First-principles data

compound  space group  functional  result
RbPbBi  Imm2  r2SCAN+rVV10  mean net atomic charge of Rb from Bader analysis 0.72 e; mean net atomic charge of Pb from Bader analysis -0.15 e; mean net atomic charge of Bi from Bader analysis -0.57 e
CoIr4Ga3  I4/mmm  r²SCAN  mean net atomic charge of Co from Bader analysis 0.56 e; mean net atomic charge of Ir from Bader analysis -0.81 e; mean net atomic charge of Ga from Bader analysis 0.90 e
Ag6Ga2Al3  R-3m  r²SCAN  mean net atomic charge of Ag from Bader analysis -0.42 e; mean net atomic charge of Ga from Bader analysis 0.12 e; mean net atomic charge of Al from Bader analysis 0.75 e
CaMgF4  C2/c  r²SCAN  mean net atomic charge of Ca from Bader analysis 1.69 e; mean net atomic charge of Mg from Bader analysis 1.80 e; mean net atomic charge of F from Bader analysis -0.87 e
CaAgScTe3  P21/m  r2SCAN+rVV10  mean net atomic charge of Ag from Bader analysis -0.02 e; mean net atomic charge of Ca from Bader analysis 1.48 e; mean net atomic charge of Sc from Bader analysis 1.70 e; mean net atomic charge of Te from Bader analysis -1.05 e
BaSr2CaAu  P4/mmm  r²SCAN  mean net atomic charge of Ba from Bader analysis 0.41 e; mean net atomic charge of Sr from Bader analysis 0.96 e; mean net atomic charge of Ca from Bader analysis 0.57 e; mean net atomic charge of Au from Bader analysis -2.74 e
Y5MgRu4  P4/mmm  r²SCAN  mean net atomic charge of Y from Bader analysis 1.44 e; mean net atomic charge of Mg from Bader analysis -0.33 e; mean net atomic charge of Ru from Bader analysis -1.72 e
LiCdBO3  P-1  r²SCAN  mean net atomic charge of Li from Bader analysis 0.90 e; mean net atomic charge of Cd from Bader analysis 1.32 e; mean net atomic charge of B from Bader analysis 2.41 e; mean net atomic charge of O from Bader analysis -1.54 e
KAg2AcI6  R-3  r2SCAN+rVV10  mean net atomic charge of K from Bader analysis 0.82 e; mean net atomic charge of Ag from Bader analysis 0.37 e; mean net atomic charge of Ac from Bader analysis 2.06 e; mean net atomic charge of I from Bader analysis -0.60 e
NbVAl2  I4/mmm  r²SCAN  mean net atomic charge of Nb from Bader analysis -0.24 e; mean net atomic charge of V from Bader analysis 0.43 e; mean net atomic charge of Al from Bader analysis -0.10 e
SrPt2Sn2  P21/m  r²SCAN  mean net atomic charge of Sr from Bader analysis 1.45 e; mean net atomic charge of Pt from Bader analysis -1.26 e; mean net atomic charge of Sn from Bader analysis 0.53 e
BaNb2O3(AsO4)2  R-3m  r²SCAN  mean net atomic charge of Ba from Bader analysis 1.70 e; mean net atomic charge of Nb from Bader analysis 2.98 e; mean net atomic charge of As from Bader analysis 2.88 e; mean net atomic charge of O from Bader analysis -1.22 e
LiPdGaF6  P-31c  r²SCAN  mean net atomic charge of Li from Bader analysis 0.92 e; mean net atomic charge of Pd from Bader analysis 1.39 e; mean net atomic charge of Ga from Bader analysis 2.20 e; mean net atomic charge of F from Bader analysis -0.75 e
La6SiSb2S3  C2/m  r2SCAN+rVV10  mean net atomic charge of La from Bader analysis 1.59 e; mean net atomic charge of Si from Bader analysis -1.89 e; mean net atomic charge of Sb from Bader analysis -1.62 e; mean net atomic charge of S from Bader analysis -1.48 e
Co2Al2Si  P-3m1  r²SCAN  mean net atomic charge of Co from Bader analysis -1.94 e; mean net atomic charge of Al from Bader analysis 1.90 e; mean net atomic charge of Si from Bader analysis 0.09 e
LuCoGa5  P4/mmm  r²SCAN  mean net atomic charge of Lu from Bader analysis 1.45 e; mean net atomic charge of Co from Bader analysis -0.57 e; mean net atomic charge of Ga from Bader analysis -0.18 e
Sr3Mg2In9  Immm  r²SCAN  mean net atomic charge of Sr from Bader analysis 1.34 e; mean net atomic charge of Mg from Bader analysis 1.36 e; mean net atomic charge of In from Bader analysis -0.75 e
YPtP  P-6m2  r²SCAN  mean net atomic charge of Y from Bader analysis 1.87 e; mean net atomic charge of Pt from Bader analysis -1.17 e; mean net atomic charge of P from Bader analysis -0.71 e
Hf3Ru3GeSi2  P-62m  r²SCAN  mean net atomic charge of Hf from Bader analysis 1.68 e; mean net atomic charge of Ru from Bader analysis -0.92 e; mean net atomic charge of Ge from Bader analysis -0.27 e; mean net atomic charge of Si from Bader analysis -1.00 e
MgFeSi4O10  P4/ncc  r2SCAN+U  mean net atomic charge of Mg from Bader analysis 1.78 e; mean net atomic charge of Fe from Bader analysis 1.48 e; mean net atomic charge of Si from Bader analysis 3.35 e; mean net atomic charge of O from Bader analysis -1.67 e
Ca3Zn2Si2  C2/m  r²SCAN  mean net atomic charge of Ca from Bader analysis 1.35 e; mean net atomic charge of Zn from Bader analysis -0.58 e; mean net atomic charge of Si from Bader analysis -1.45 e
Zr2Au3  P4/nmm  r²SCAN  mean net atomic charge of Zr from Bader analysis 1.47 e; mean net atomic charge of Au from Bader analysis -0.95 e
LaRhBi2  C2/c  r2SCAN+rVV10  mean net atomic charge of La from Bader analysis 1.49 e; mean net atomic charge of Rh from Bader analysis -0.87 e; mean net atomic charge of Bi from Bader analysis -0.31 e
Ba3TeO6  P21/c  r²SCAN  mean net atomic charge of Ba from Bader analysis 1.59 e; mean net atomic charge of Te from Bader analysis 3.39 e; mean net atomic charge of O from Bader analysis -1.36 e
Gd2USe5  Pnma  r²SCAN  mean net atomic charge of Gd from Bader analysis 1.87 e; mean net atomic charge of U from Bader analysis 1.98 e; mean net atomic charge of Se from Bader analysis -1.15 e
Sr6YMn(BO3)6  P-1  r2SCAN+U  mean net atomic charge of Sr from Bader analysis 1.66 e; mean net atomic charge of Y from Bader analysis 2.29 e; mean net atomic charge of Mn from Bader analysis 1.88 e; mean net atomic charge of B from Bader analysis 2.39 e; mean net atomic charge of O from Bader analysis -1.58 e
Ti3AuO  Cmcm  r²SCAN  mean net atomic charge of Ti from Bader analysis 1.23 e; mean net atomic charge of Au from Bader analysis -2.15 e; mean net atomic charge of O from Bader analysis -1.53 e
Ca2Bi10O17  Cm  r2SCAN+rVV10  mean net atomic charge of Ca from Bader analysis 1.64 e; mean net atomic charge of Bi from Bader analysis 1.82 e; mean net atomic charge of O from Bader analysis -1.26 e
Sr2Co(SeO3)2Cl2  P21/c  r2SCAN+U  mean net atomic charge of Sr from Bader analysis 1.69 e; mean net atomic charge of Co from Bader analysis 1.40 e; mean net atomic charge of Se from Bader analysis 2.03 e; mean net atomic charge of Cl from Bader analysis -0.77 e; mean net atomic charge of O from Bader analysis -1.21 e
Ba6PdAu2  Pnnm  r²SCAN  mean net atomic charge of Ba from Bader analysis 0.88 e; mean net atomic charge of Pd from Bader analysis -1.77 e; mean net atomic charge of Au from Bader analysis -1.76 e
Ca4MgSn3  I4/mcm  r²SCAN  mean net atomic charge of Ca from Bader analysis 1.33 e; mean net atomic charge of Mg from Bader analysis 1.40 e; mean net atomic charge of Sn from Bader analysis -2.24 e
Ag3TeS  R-3  r²SCAN  mean net atomic charge of Ag from Bader analysis 0.21 e; mean net atomic charge of Te from Bader analysis -0.23 e; mean net atomic charge of S from Bader analysis -0.40 e